DFT results

When neutral Va_S in Ge1 Li2 Pb1 S4 [I-42m, No. 121] (S-rich chemical potentials) is calculated with r2SCAN, the E_form is 2.0 eV. When the (102) surface of Ba2TiO4 [P21/c] is calculated with r2SCAN+rVV10, the surface energy γ is 0.9 J/m^2. When Ba2CdO3 [Immm] is calculated with r2SCAN, the K_0 is 81 GPa. When SrCa3La2Sb2O12 [P1] is calculated with r2SCAN+rVV10, the V/N is 14 Å³/atom.